Calculated properties

Q: What does PET-OMat-S (machine-learned potential) give for Zr2Fe3W in R-3m?
A: The Hill shear modulus is 60.73 GPa, the aggregate Young's modulus Y (VRH) is 161.6 GPa, the elastic stiffness c11 is 257.4 GPa, the elastic stiffness c12 is 115.2 GPa, the elastic stiffness c13 is 108.8 GPa and the elastic stiffness c33 is 248.2 GPa.